monoclinic HfO2, Sn_Hf-Sr_Hf pair, charge -1, spin 1/2, about C1 symmetry, nucleus: O with 1 O at 2.12 Å and 3 Hf at 2.14 to 2.19 Å, with the most spin by DD-PBE0 on HSE06 geometries (remark: this charge is never the stable one) → isotropic ¹⁷O hyperfine coupling a -69.3 MHz, axial ¹⁷O hyperfine coupling b (A∥ = a + 2b) -85.3 MHz, quadrupole coupling eQVzz/h of ¹⁷O -7.87 MHz, net spin on the atom (in its Voronoi cell) 0.521 electrons
alpha-Al2O3, Zr_Al-Zr_Al pair, charge +1, spin 1/2, about D3 symmetry, nucleus: O with 2 Al at 1.86 Å and 2 Zr at 2.16 Å, 2.16 Å from the atom with the most spin, mean of 3 alike by DD-PBE0 on HSE06 geometries → isotropic ¹⁷O hyperfine coupling a -7.25 MHz, axial ¹⁷O hyperfine coupling b (A∥ = a + 2b) -5.22 MHz, quadrupole coupling eQVzz/h of ¹⁷O -2.99 MHz, net spin on the atom (in its Voronoi cell) 0.051 electrons